Computed values

Re₆Te₃Se₈ (space group #1) was studied in HSE06, where its calculated least direct gap equals 0.87 eV.
Within r²SCANh, Na₂Ba₄V₂O₁₁ (space group #2) is found to have a calculated least direct gap of 3.66 eV and a density of 4.60 g/cm³.
Within HSE06, PbCs₂B₆O₁₂ (space group #148) is found to have a calculated least direct gap of 4.80 eV.
BaLaMnH₆ (barium lanthanum manganese hydride) (space group #216) was studied in HSE06, where its calculated least direct gap equals 2.06 eV.
Within HSE06, lithium zinc germanate (space group #82) is found to have a calculated least direct gap of 5.03 eV.
Within HSE06, δ-lanthanum metaborate is found to have a calculated least direct gap of 6.93 eV.
TlKCO₃ (space group #15) was studied in HSE06, where its calculated least direct gap equals 4.66 eV.
NbVO₅ (niobium vanadium oxide) (space group #8) was studied in HSE06, where its calculated least direct gap equals 3.56 eV.